Calculated properties

Q: What does LAK on r2SCAN geometries give for an O atom (bonded to 2 In and 2 Zn; 3.31 Å from the defect) at an O vacancy holding one H (charge +1; as H on metal; the missing O was bonded to 2 In and 1 Zn; nearest metals Zn at 1.9 Å, In at 1.9 Å, In at 2.1 Å, Zn at 3.4 Å and Zn at 3.5 Å) in non-crystalline In-Zn oxide of metal composition In:Zn = 1:1 (remark: such values missed their lab check; a learned potential made the glass)?
A: The quadrupole coupling C_Q of ¹⁷O is -2.26 MHz.

Task: estimate the ωB97M-V//ωB97X-D3(BJ) result for the gas-phase dissociative electron attachment e⁻ + 4-CF3C6H4NH2 → C7H5F3N⁻ (SMILES [NH]c1ccc(C(F)(F)F)cc1) + H (parent molecule: 4-(trifluoromethyl)aniline) (remark: not checked against measurements).
Answer: thermochemical threshold energy at 0 K 1.77 eV